Simulation summary

When AlN in Fm-3m (uniaxially strained by +1.6% along [111], zero transverse strain) is calculated with PBE0, the computed band gap is 6.46 eV. In the lab, unstrained AlN (2H, P63mc) shows a band gap of 6.2 eV (300 K).